Cl in place of Co at the Σ = 5 (310) symmetric tilt grain boundary (tilt axis [001]) in fluorite CoSi₂, Co substitutional site, 2.0 Å off the boundary plane, 1 solute/0.89 nm²
functional: DFT (r2SCAN)
remark: not checked against measurements
E_seg vs. substitutional solute in bulk CoSi₂ (E_seg < 0: segregation favored): -0.29 eV